DFT results

rock-salt ZrP, (001) top surface, current in that plane and perpendicular to [110], single crystal with fully diffuse surfaces / r2SCAN + a Boltzmann size-effect model (remark: not checked against measurements; its bulk resistivity comes from a calculation that missed its lab check) / electrical resistivity as a 5 nm thin film at 295 K 32.9 μΩ-cm / electrical resistivity as a 10 nm thin film at 295 K 30.3 μΩ-cm / electrical resistivity as a 20 nm thin film at 295 K 29.0 μΩ-cm
beta-LiAl, (110) top surface, current along [1-10], single crystal with fully diffuse surfaces / r2SCAN + a Boltzmann size-effect model (remark: not checked against measurements; its bulk resistivity comes from a calculation that missed its lab check) / electrical resistivity as a 5 nm thin film at 295 K 77.4 μΩ-cm / electrical resistivity as a 10 nm thin film at 295 K 58.8 μΩ-cm / electrical resistivity as a 20 nm thin film at 295 K 48.7 μΩ-cm
TiNi2Cu [Pmmn], (101) top surface, current in that plane and perpendicular to [010], single crystal with fully diffuse surfaces, with the a axis shorter than b / r2SCAN + a Boltzmann size-effect model (remark: not checked against measurements; its bulk resistivity comes from a calculation that missed its lab check) / electrical resistivity as a 5 nm thin film at 295 K 35.9 μΩ-cm / electrical resistivity as a 10 nm thin film at 295 K 27.7 μΩ-cm / electrical resistivity as a 20 nm thin film at 295 K 23.5 μΩ-cm
Li2AgAl [F-43m], averaged over orientations, single crystal with fully diffuse surfaces / PBEsol + a Boltzmann size-effect model (remark: not checked against measurements; its bulk resistivity comes from a calculation that missed its lab check) / electrical resistivity as a 5 nm thin film at 295 K 14.4 μΩ-cm / electrical resistivity as a 10 nm thin film at 295 K 10.5 μΩ-cm / electrical resistivity as a 20 nm thin film at 295 K 8.42 μΩ-cm / electrical resistivity as a 50 nm thin film at 295 K 7.13 μΩ-cm
cubic Al3Zr, averaged over orientations, single crystal with fully diffuse surfaces / RPBE + a Boltzmann size-effect model (remark: not checked against measurements; its bulk resistivity comes from a calculation that missed its lab check) / electrical resistivity as a 5 nm thin film at 295 K 19.4 μΩ-cm / electrical resistivity as a 10 nm thin film at 295 K 14.9 μΩ-cm / electrical resistivity as a 20 nm thin film at 295 K 12.6 μΩ-cm / electrical resistivity as a 50 nm thin film at 295 K 11.2 μΩ-cm
C40 TaSi2 [P6222], (10-10) top surface, current in that plane and perpendicular to [-12-10], single crystal with fully diffuse surfaces / r2SCAN + a Boltzmann size-effect model (remark: not checked against measurements; its bulk resistivity comes from a calculation that missed its lab check) / electrical resistivity as a 5 nm thin film at 295 K 30.3 μΩ-cm / electrical resistivity as a 10 nm thin film at 295 K 25.2 μΩ-cm / electrical resistivity as a 20 nm thin film at 295 K 22.8 μΩ-cm
CaCo2Si2 [I4/mmm], (001) top surface, current along [100], single crystal with fully diffuse surfaces / r2SCAN + a Boltzmann size-effect model (remark: not checked against measurements; its bulk resistivity comes from a calculation that missed its lab check) / electrical resistivity as a 5 nm thin film at 295 K 35.1 μΩ-cm / electrical resistivity as a 10 nm thin film at 295 K 25.2 μΩ-cm / electrical resistivity as a 20 nm thin film at 295 K 19.6 μΩ-cm
CaCu2Ge2 [I4/mmm], (101) top surface, current along [010], single crystal with fully diffuse surfaces / r2SCAN + a Boltzmann size-effect model (remark: not checked against measurements; its bulk resistivity comes from a calculation that missed its lab check) / electrical resistivity as a 5 nm thin film at 295 K 26.4 μΩ-cm / electrical resistivity as a 10 nm thin film at 295 K 19.2 μΩ-cm / electrical resistivity as a 20 nm thin film at 295 K 15.3 μΩ-cm
RuSb [Pnma], (111) top surface, current along [1-10], single crystal with fully diffuse surfaces / r2SCAN + a Boltzmann size-effect model (remark: not checked against measurements; its bulk resistivity comes from a calculation that missed its lab check) / electrical resistivity as a 5 nm thin film at 295 K 95.9 μΩ-cm / electrical resistivity as a 10 nm thin film at 295 K 86.5 μΩ-cm / electrical resistivity as a 20 nm thin film at 295 K 82.2 μΩ-cm
LiRuGa2 [Fm-3m], (001) top surface, current along [110], single crystal with fully diffuse surfaces / r2SCAN + a Boltzmann size-effect model (remark: not checked against measurements; its bulk resistivity comes from a calculation that missed its lab check) / electrical resistivity as a 5 nm thin film at 295 K 32.9 μΩ-cm / electrical resistivity as a 10 nm thin film at 295 K 27.9 μΩ-cm / electrical resistivity as a 20 nm thin film at 295 K 25.4 μΩ-cm
CaPd2P2 [I4/mmm], (110) top surface, current in that plane and perpendicular to [1-11], single crystal with fully diffuse surfaces / r2SCAN + a Boltzmann size-effect model (remark: not checked against measurements; its bulk resistivity comes from a calculation that missed its lab check) / electrical resistivity as a 5 nm thin film at 295 K 40.5 μΩ-cm / electrical resistivity as a 10 nm thin film at 295 K 33.0 μΩ-cm / electrical resistivity as a 20 nm thin film at 295 K 29.1 μΩ-cm
CaZn2Al2 [I4/mmm], (100) top surface, current along [010], single crystal with fully diffuse surfaces / r2SCAN + a Boltzmann size-effect model (remark: not checked against measurements; its bulk resistivity comes from a calculation that missed its lab check) / electrical resistivity as a 5 nm thin film at 295 K 18.6 μΩ-cm / electrical resistivity as a 10 nm thin film at 295 K 13.8 μΩ-cm / electrical resistivity as a 20 nm thin film at 295 K 10.9 μΩ-cm